When Ge2Se2SnTe (P3m1) is calculated with PET-OMAD-S (machine-learned potential), the lowest optical phonon at the zone centre (negative if imaginary) is 52.93 cm⁻¹.